Simulation summary

PBEsol on r2SCAN geometries gives Ga impurity in tantalum mononitride (TaN) in #187 (Δμi ≤ 0 and vacancy E_f ≥ 0 as the only bounds on the rich limits, no limits from other compounds) (remark: the same calculation in r2SCAN missed its lab check; may not be converged with the cell's size; this route is in doubt) an equilibrium activation energy of diffusion by N vacancies, from its most stable site (Ta-rich) of 7.16 eV and an equilibrium activation energy of diffusion by N vacancies, from its most stable site (N-rich) of 15.16 eV.